Simulation summary

an isolated Ru adatom on Cu(111) whose top layer contains Zr at a fraction of 1/4 was studied in r²SCAN+rVV10 (remark: this method missed its lab check on metal adatoms; the adatom is metastable, as it's lower once it enters or rearranges the surface; the added element's arrangement is assumed), where its adsorption energy relative to the free atom (negative = bound) equals -5.175 eV. Within PBEsol, a single Mo adatom on one layer of pseudomorphic Au on Ru(0001) (remark: the same calculation in r2SCAN+rVV10 missed its lab check on metal adatoms; the added element's arrangement is assumed) is found to have an adsorption energy relative to the free atom (negative = bound) of -2.490 eV. Within r²SCAN+rVV10, a single Co adatom on a 3% biaxially stretched Co(0001) surface (remark: this method missed its lab check on metal adatoms) is found to have an adsorption energy relative to the free atom (negative = bound) of -3.961 eV.